First-principles data

According to rev-vdW-DF2, fluorite-type SrCl₂ (-2.4% uniaxial strain along [110], other dimensions held) has a strain energy per atom of 2.987 meV atom⁻¹ and a uniaxial stress (tension positive) of -1.413 GPa.

According to SCAN, SnCdNaKS₄ (space group I4̄, No. 82) has a theoretical Eg of 2.42 eV.

At the HISS level, SnHf₂S₄Se₂ (space group Cm, No. 8) shows a theoretical Eg of 1.67 eV.

According to LDA, RbHS (space group Cmcm) (on the lattice of KHS) has a theoretical Eg of 2.90 eV.

According to TASK, MgCd₃STe₃ (space group P3m1, No. 156) has a CBM effective mass of 0.24 m_e.

At the GGA-PBEsol level, Ti₂PbO₅ (space group Pmmn, No. 59) (remark: doubtful) shows a CBM effective mass of 1.39 m_e.

At the GGA-PBEsol level, NiV₅ (space group P2/m, No. 10) (remark: doubtful: it relaxed to a cell whose proportions differ from the given one's by over 8%) shows an incompressibility of 207 GPa.

According to PET-OMAD-S (machine-learned potential), Co₂RuSi₃ (space group P4/mmm, No. 123) has a C44 of 95.73 GPa, a Poisson's ratio (Voigt–Reuss–Hill average) of 0.333, a longitudinal sound velocity vl (polycrystalline) of 6.855 km s⁻¹, a vt (polycrystal) of 3.430 km s⁻¹ and a θD from the mean sound velocity of 514.2 K.